formula & space group & method & heat of formation [eV per atom] \\
\hline
W4Rh & I4/mmm & r2SCAN+SOC & 0.21 \\